Calculations on a regular Si-N bond near the interface of nitrided SiO2 on 4H-SiC(11-20) (0.8 Å into the 4H-SiC from interface 1, total charge 0, reaction: among the atoms of Si-N + HF, a step that breaks F-H and forms Si-F and N-H) with r2SCAN meta-GGA (remark: one path at one site in one model; not checked against measurements) yield a ΔE_rxn of 0.45 eV. With HSE06 hybrid DFT, we obtain for ordinary oxygen site in the vicinity of the interface of amorphous HfO2 on amorphous InGaZnO4 (2.0 Å into the amorphous InGaZnO4 from interface 2, total charge +1, reaction: O-H → H on another O, sought towards the channel's middle) (remark: one path at one site in one model; may include a change elsewhere in the stack; not checked against measurements) a ΔE_rxn of -0.49 eV. With HSE06 hybrid DFT, we obtain for a N3≡Ga• dangling bond near the Si3N4/GaN(1-100) interface (0.7 Å into the GaN from interface 1, total charge 0, reaction: Ga• + H2 → Ga-H + H) (remark: one path at one site in one model; the end was held apart, and is no minimum; not checked against measurements) a ΔE_rxn of 1.14 eV. With r2SCAN meta-GGA, we obtain for an N dangling bond (backed by three Ga) near the interface of Al2O3 on Al0.25Ga0.75N(0001) (1.0 Å into the Al0.25Ga0.75N from interface 2, the N face, (000-1), of Al0.25Ga0.75N against Al2O3, total charge +1, reaction: among the atoms of N-H + H on an anion, a step that breaks N-H and O-H and forms N-H and O-H) (remark: one path at one site in one model; not checked against measurements) a ΔE_rxn of 0.00 eV. With RPBE, we obtain for a vacant O site near the interface of amorphous Al2O3 on bixbyite-phase In2O3(001) (0.1 Å into the bixbyite In2O3 from interface 2, total charge 0, reaction: the O vacancy + H2 → 2 H on its cations) (remark: one path at one site in one model; may include a change elsewhere in the stack; not checked against measurements) a ΔE_rxn of -0.72 eV. Calculations on a Si dangling bond (backed by two Si and one O) near the interface of HfO2/SiO2 on Si(001) (0.6 Å into the Si from interface 1, the upper (001) face of Si against SiO2, total charge 0, reaction: Si• + H2O → Si-OH + H) with LC-ωPBE (remark: one path at one site in one model; the molecule starts bonded to another atom; the released atom ends up bonded, not free; an end point may not be fully relaxed; the path dips below its end; not checked against measurements) yield a ΔE_rxn of 1.50 eV. With r2SCAN meta-GGA, we obtain for V_O near the a-HfO2/a-In3GaZn2O8 interface (2.9 Å into the amorphous In3GaZn2O8 from interface 1, total charge +2, reaction: H in the O vacancy + H on a nearby anion → the vacancy + H2) (remark: one path at one site in one model; an end point may not be fully relaxed; not checked against measurements) a ΔE_rxn of 0.23 eV. With HISS, we obtain for ordinary oxygen site in the vicinity of the interface of amorphous Al2O3 on amorphous InGaZnO4 (3.9 Å into the amorphous InGaZnO4 from interface 2, total charge +1, reaction: O-H → H on another O, sought towards the channel's middle) (remark: one path at one site in one model; may include a change elsewhere in the stack; the reactants have a lower arrangement; the products have a lower arrangement; not checked against measurements) a ΔE_rxn of -0.58 eV. With r2SCAN meta-GGA, we obtain for non-defect Hf-O bond near the interface of a-In2O3 covered by a-HfO2 (2.0 Å into the amorphous HfO2 from interface 1, total charge 0, reaction: among the atoms of Hf-O + HF, a step that breaks O-H and forms O-H) (remark: one path at one site in one model; not checked against measurements) a ΔE_rxn of 0.51 eV. Calculations on non-defect Si-O bond near the interface of a-SiO2 covered by a-La2O3 (2.7 Å into the amorphous SiO2 from interface 1, total charge 0, reaction: Si-O + H2O → Si-OH + H-O) with HSE06 hybrid DFT (remark: one path at one site in one model; not checked against measurements) yield a ΔE_rxn of -1.71 eV. Calculations on a Si dangling bond (backed by two Si and one O) near the interface of SiO2 on Si(001) (model 3) (0.7 Å into the Si from interface 2, total charge 0, reaction: Si• + HF → Si-F + H) with HISS (remark: one path at one site in one model; the released atom ends up bonded, not free; not checked against measurements) yield a ΔE_rxn of -0.74 eV. Calculations on V_O near the a-SiO2/a-InGaZnO4 interface (1.3 Å into the amorphous SiO2 from interface 2, total charge +1, reaction: among the atoms of Si-H-Si, a step that breaks In-O, Zn-O, Zn-O, O-Si and Si-H and forms In-O, Zn-O, Si-Si and O-H) with HISS (remark: one path at one site in one model; an end point may not be fully relaxed; the path dips below its end; the products have a lower arrangement; not checked against measurements) yield a ΔE_rxn of 3.14 eV. Calculations on non-defect Al-O bond near the interface of a-SiO2 covered by a-Al2O3 (0.6 Å into the amorphous Al2O3 from interface 1, total charge 0, reaction: Al-O + H2O → Al-OH + H-O) with RPBE (remark: one path at one site in one model; the bonds that change differ from those named; an end point may not be fully relaxed; the path dips below its end; not checked against measurements) yield a ΔE_rxn of 0.55 eV. With r2SCAN meta-GGA, we obtain for the (Ge)(O)(Si)Si dangling-bond center, with the DB on the central Si, near the SiO2/Si0.5Ge0.5(001) interface (Si0.5Ge0.5 coherently strained to Si) (0.7 Å into the Si0.5Ge0.5 from interface 2, total charge +1, reaction: among the atoms of Si-H + H in a bond of the channel, a step that breaks Si-H and Si-H and forms Si-Si and H-H) (remark: one path at one site in one model; the same calculation in HSE06 missed its lab check) a ΔE_rxn of 0.42 eV. With RPBE, we obtain for regular silicon-silicon bond near the interface of Si4O5N2 on Si(001) (0.1 Å into the amorphous Si4O5N2 from interface 2, total charge 0, reaction: among the atoms of Si-Si + H2O, a step that breaks Si-Si and O-H and forms Si-H, Si-O and Si-H) (remark: one path at one site in one model; not checked against measurements) a ΔE_rxn of 1.30 eV. Calculations on an N vacancy near the interface of Si3N4 on the polar faces of Al0.25Ga0.75N (1.2 Å into the amorphous Si3N4 from interface 1, the metal face, (0001), of Al0.25Ga0.75N against Si3N4, total charge +2, reaction: H in the N vacancy → the vacancy + H on a nearby anion) with HISS (remark: one path at one site in one model; the products have a lower arrangement; not checked against measurements) yield a ΔE_rxn of 0.21 eV. Calculations on a Si dangling bond (backed by two Si and one Ge, a model of the Pb1 centre) near the interface of SiO2 on Si0.75Ge0.25(001) strained to Si (1.0 Å into the Si0.75Ge0.25 from interface 1, total charge -1, reaction: Si-H + H in a bond of the channel → bare Si + H2) with HSE06 hybrid DFT (remark: one path at one site in one model; the bonds that change differ from those named; the reactants have a lower arrangement; the products have a lower arrangement; this method missed its lab check) yield a ΔE_rxn of 0.17 eV. Calculations on a Si dangling bond (backed by three Si, a centre of the Pb family) near the interface of interface between Si2N2O and Si(001) (0.8 Å into the Si from interface 1, total charge 0, reaction: Si-H → bare Si + H in a nearby bond) with r2SCAN meta-GGA (remark: one path at one site in one model; the same calculation in HSE06 missed its lab check) yield a ΔE_rxn of 1.75 eV. Calculations on a N3≡Ga• dangling bond near the SiO2/GaN polar-face interfaces (0.7 Å into the GaN from interface 1, the Ga face, (0001), of GaN against SiO2, total charge 0, reaction: among the atoms of Ga• + HCl, a step that breaks O-H and forms Ga-Cl) with LC-ωPBE (remark: one path at one site in one model; an end point may not be fully relaxed; the end is hardly a minimum; the products have a lower arrangement; not checked against measurements) yield a ΔE_rxn of 1.00 eV. With r2SCAN meta-GGA, we obtain for V_O near the a-HfO2/a-InGaZn4O7 interface (0.8 Å into the amorphous HfO2 from interface 2, total charge +2, reaction: H in the O vacancy + H on a nearby anion → the vacancy + H2) (remark: one path at one site in one model; the reactants have a lower arrangement; the products have a lower arrangement; not checked against measurements) a ΔE_rxn of 0.04 eV. Calculations on an O vacancy near the interface of amorphous HfO2 on amorphous Al2O3 (0.9 Å into the amorphous HfO2 from interface 1, total charge 0, reaction: among the atoms of the O vacancy + H2, a step that breaks Hf-H, Hf-H and Al-H and forms Hf-H, Hf-H and Al-H) with RPBE (remark: one path at one site in one model; not checked against measurements) yield a ΔE_rxn of 0.00 eV. With RPBE, we obtain for a dangling bond of Ge3≡Ge• type near the Ge(001)/SiO2 interface (1.1 Å into the Ge from interface 2, total charge 0, reaction: Ge• + H2 → Ge-H + H) (remark: one path at one site in one model; the end was held apart, and is no minimum; not checked against measurements) a ΔE_rxn of 1.81 eV. Calculations on an In dangling bond (backed by two P and one O) near the interface of Al2O3 on In-terminated InP(001) (0.5 Å into the InP from interface 1, the upper cation-terminated (001) face of InP against Al2O3, total charge +1, reaction: In-H + H on an anion → bare In + H2) with HISS (remark: one path at one site in one model; an end point may not be fully relaxed; not checked against measurements) yield a ΔE_rxn of 0.36 eV. Calculations on a regular Hf-O bond near the interface of amorphous HfO2 on amorphous SiO2 (2.1 Å into the amorphous HfO2 from interface 1, total charge 0, reaction: among the atoms of Hf-O + NH3, a step that breaks Hf-O, Hf-O, Hf-O, Hf-O, Hf-O, Hf-O, Hf-O and N-H and forms Hf-O, Hf-N, Hf-O and O-H) with HSE06 hybrid DFT (remark: one path at one site in one model; an end point may not be fully relaxed; not checked against measurements) yield a ΔE_rxn of 2.48 eV. With RPBE, we obtain for an N dangling bond (backed by three Ga) near the interface of Al2O3 on GaN(0001) (1.1 Å into the GaN from interface 2, the N face, (000-1), of GaN against Al2O3, total charge 0, reaction: N-H → bare N + H on a nearby anion) (remark: one path at one site in one model; the end is hardly a minimum; not checked against measurements) a ΔE_rxn of 2.01 eV. Calculations on an O vacancy near the a-HfO2/monolayer-WSe2 interface (2.0 Å into the amorphous HfO2 from interface 1, total charge 0, reaction: the O vacancy + H2 → 2 H on its cations) with RPBE (remark: one path at one site in one model; the start was held apart, and is no minimum; the H2 is bound to the site; not checked against measurements) yield a ΔE_rxn of -1.49 eV. Calculations on V_O near the a-Al2O3/a-InGaZn4O7 interface (5.2 Å into the amorphous Al2O3 from interface 1, total charge +2, reaction: H in the O vacancy + H on a nearby anion → the vacancy + H2) with r2SCAN meta-GGA (remark: one path at one site in one model; an end point may not be fully relaxed; may include a change elsewhere in the stack; the reactants have a lower arrangement; the products have a lower arrangement; not checked against measurements) yield a ΔE_rxn of -0.25 eV. Calculations on a Si dangling bond (back-bonded to two Ge and one Si) near the HfO2/SiO2/Si0.75Ge0.25(001) interface with Si0.75Ge0.25 strained to Si (0.6 Å into the Si0.75Ge0.25 from interface 4, the lower (001) face of Si0.75Ge0.25 against SiO2, total charge 0, reaction: Si• + HCl → Si-Cl + H) with HSE06 hybrid DFT (remark: one path at one site in one model; the released atom ends up bonded, not free; not checked against measurements) yield a ΔE_rxn of -0.34 eV. With r²SCAN+rVV10, we obtain for a threefold-coordinated As with a dangling bond (bonded to one Al, one Ga and one In) near the interface of Al2O3 on As-terminated (001) In0.5Ga0.5As (1.0 Å into the In0.5Ga0.5As from interface 2, the lower As-terminated (001) face of In0.5Ga0.5As against Al2O3, total charge 0, reaction: As-H + H′2 → As-H′ + HH′) (remark: one path at one site in one model; an end point may not be fully relaxed; not checked against measurements) a ΔE_rxn of 0.00 eV. Calculations on non-defect Ga-O bond near the interface of a-InGa3Zn2O8 covered by a-HfO2 (1.6 Å into the amorphous InGa3Zn2O8 from interface 2, total charge 0, reaction: among the atoms of Ga-O + H2, a step that breaks Ga-O, In-O, In-O, Hf-O, Hf-H and H-H and forms In-H, O-Hf and O-H) with HISS (remark: one path at one site in one model; the reactants have a lower arrangement; the products have a lower arrangement; not checked against measurements) yield a ΔE_rxn of 0.79 eV. Calculations on a near-interface Ge DB (three O back bonds) in nitrided GeO2 on Ge(001) (5.1 Å into the amorphous GeO2 from interface 1, total charge 0, reaction: Ge• + H2 → Ge-H + H) with LC-ωPBE (remark: one path at one site in one model; the end was held apart, and is no minimum; not checked against measurements) yield a ΔE_rxn of 0.83 eV. With r2SCAN meta-GGA, we obtain for an As dangling bond (backed by two Ga and one As) near the interface of Al2O3 on As-terminated GaAs(001) (1.2 Å into the GaAs from interface 1, the upper As-terminated (001) face of GaAs against Al2O3, total charge 0, reaction: As• + H2 → As-H + H) (remark: one path at one site in one model; the released atom ends up bonded, not free; not checked against measurements) a ΔE_rxn of 0.23 eV.